Simulation summary

- ScBiSb2Se2Te4 (No. 6): M06-SX (remark: doubtful: it includes the strain energy of another functional's geometry) energy of mixing from ScSb3Se2Te4 and ScBi3Se2Te4 in the Pm structure 1.732 meV/atom